{"compound": "YSeCl", "space_group": "Pmmn, #59", "method": "DD-r²SCANH with spin-orbit coupling", "calculated energy gap [eV]": 3.9}
{"compound": "KCaLu(CN₂)F₄", "space_group": "Pnma, #62", "method": "HSE", "calculated energy gap [eV]": 5.5}
{"compound": "AgAuTe", "space_group": "Cmcm, #63", "method": "HSE", "calculated energy gap [eV]": 0.8}
{"compound": "Zn₂SnGeAs₄", "space_group": "I4̄, #82", "system": "start: r²SCAN", "method": "GW (G0W0@r²SCAN)", "calculated energy gap [eV]": 0.8}